According to r2SCAN ΔSCF, a metal with a share of the trapped electrons at interstitial H (charge -1; with two electrons trapped on metals) in amorphous InGaZnO4 of low density (4.75 g/cm³) (remark: not checked against measurements; a learned potential made the glass; most sites may ionize in a larger cell; some sites include a lasting rearrangement of the glass; most sites are probably less stable than at charge +1) has a scatter (1σ) of the core-level Zn 2p binding-energy shift (over 7 sites where that is Zn) of 0.24 eV.
According to RPBE//rev-vdW-DF2, the reaction Mo(CH2CHCH2)Cp(CO)2* → Mo(cyclo[CCHCHCHCH])(CH2CHCH2)(CO)2* + H* on Mo(110) precovered with 1.7 (Cp) per nm² (A = 1.75 nm²) has an energy of the transition state relative to the gas-phase reactant of 0.00 eV and an energy of the transition state less that on the clean surface, both relative to the gas of 1.06 eV.
According to HSE06, Se on O's site in α-quartz SiO2 in P3221 (net spin 1 μB at charge -1 and 0 μB at charge -2, in a metastable form at charge -2) (remark: one charge is never the lowest (negative U); it has rearranged away from the named sites) has a mass-weighted displacement ΔQ between the charge states (-1/-2) of 17.16 amu^½ Å and a largest displacement of an atom between the charge states (-1/-2) of 1.51 Å.
According to PBEsol on HSE06 geometries, the In-In pair (In_Si–In_Si) in c-Si (charge -1, spin 1/2, about D3d symmetry, nucleus: Si with 4 Si at 2.33 to 2.36 Å, 3.92 Å from the atom with the most spin, mean of 12 alike) has a net spin on the atom (in its Voronoi cell) of 0.001 electrons.
According to rev-vdW-DF2//r2SCAN+rVV10, MeSH adsorbed on fluorinated monoclinic HfO2(-111), with 18.3 F per nm² (non-dissociative adsorption, θ = 0.76 nm⁻²) (remark: not checked against measurements; the surface is metastable, as it has a lower form; a bond of the surface opens) has an adsorption energy (negative if bound) of -0.74 eV.
At the RPBE//rev-vdW-DF2 level, the reaction CCHCHC(CH)CHC* → CCHCHC(C)CHC* + H* on Ru(0001) (remark: not checked against measurements) shows a reaction energy (each species adsorbed separately) of -0.19 eV.
According to rev-vdW-DF2, the reaction Al(N(CH3)2)F* → Al(N(CH3)2)* + F* on Al-terminated Al3Ti(110) (remark: this method puts whole depositions too far uphill) has a reaction energy (each species adsorbed separately) of 0.92 eV.
At the r2SCAN level, O solute atom at the Σ3 (111) symmetric tilt grain boundary about [1-10] in fcc Ir (solute on the Ir site 0.4 Å away from the interface plane, boundary area of 0.77 nm² per solute atom) (remark: this method missed its lab check; the solute relaxes over 1 Å off that site) shows a segregation energy from a substitutional site in bulk Ir (negative if bound) of 0.02 eV.
At the optB88-vdW//rev-vdW-DF2 level, NbCl4 on Si-terminated NbSi2(10-12) (remark: the same calculation in rev-vdW-DF2 missed its lab check on binding energies) shows a harmonic free energy of adsorption at 10 Pa (200 °C) of -1.25 eV, a harmonic free energy of adsorption at 10 Pa (300 °C) of -0.95 eV and a harmonic free energy of adsorption at 10 Pa (400 °C) of -0.66 eV.
At the transition-state theory on HSE06-D3(BJ)//r2SCAN+rVV10 level, the reaction O-H* + RuCpEt(CO)2 → O-RuEt(CO)2* + CpH (RuCpEt(CO)2 = dicarbonyl(cyclopentadienyl)(ethyl)ruthenium) on m-ZrO2(-111) hydroxylated with 4.5 bridging OH nm⁻² (lateral cell area 1.33 nm², under 10 Pa of gas) (remark: r2SCAN+rVV10 missed its lab check on sticking probabilities) shows a Arrhenius activation energy of the reaction from the adsorbed state (250 °C) of 1.19 eV, a log10 of the rate constant of the reaction from the adsorbed state in s⁻¹ (250 °C) of 2.0, a log10 of the reverse rate constant in s⁻¹ (250 °C) of 12.0 and a log10 of the reaction probability per collision (250 °C) of -10.7.